First-principles data

According to RPA@r2SCAN, CdGa2 (space group I4/mmm, tetragonal) has an energy of formation of 0.1 eV per atom.

At the HSE06 level, K2PdS2 (space group Immm, orthorhombic) (remark: doubtful: it includes the strain energy of another functional's geometry) shows an energy of formation of -1.0 eV per atom.

According to HSE06, zirconium dodecaboride (space group Fm-3m, cubic) has an energy of formation of -0.2 eV per atom.

At the SevenNet-0 (machine-learned potential) level, LaAsS4 (space group I41/a, tetragonal) shows an energy of formation of -0.9 eV per atom.

At the MACE-MPA-0 (machine-learned potential) level, Zr2Co2GeSb (space group I-42d, tetragonal) shows an energy of formation of -0.6 eV per atom.

At the RPA@r2SCAN level, yttrium disilicide (space group C2/m, monoclinic) shows an energy of formation of -0.5 eV per atom.

At the optPBE-vdW level, V4CrS4 (space group I4/m, tetragonal) shows an energy of formation of -0.9 eV per atom.

According to PET-OMat-S (machine-learned potential), Al5N2As3 (space group R3m) has an energy of formation of -0.5 eV per atom.

At the PET-OMAD-S (machine-learned potential) level, AuCuZn4 (space group C2/m, monoclinic) shows an energy of formation of -0.1 eV per atom.

At the r2SCAN level, In5P4Sb (space group R3m, rhombohedral) shows an energy of formation of -0.3 eV per atom.

According to r2SCAN+rVV10, Cd4AtI7 (space group Cm, monoclinic) has an energy of formation of -1.0 eV per atom.

At the PBEsol level, Nb3TiSi2Sn2 (space group P-3m1) (P-3m1 order with 5% unlike pairs) shows an energy of formation of -0.3 eV per atom.

According to optB88-vdW, MnCu14Ge (space group P4/mmm, tetragonal) (remark: doubtful: it includes the strain energy of another functional's geometry) has an energy of formation of 0.1 eV per atom.

At the PBEsol level, Co2PtGeSi2 (space group P4/mmm) shows an energy of formation of -0.3 eV per atom.

At the r2SCAN level, LaCuSb2O7Cl (space group P4/mmm, tetragonal) shows an energy of formation of -1.8 eV per atom.

According to SevenNet-l3i5 (machine-learned potential), BaSrCa2Bi2O (space group I4mm, tetragonal) has an energy of formation of -1.5 eV per atom.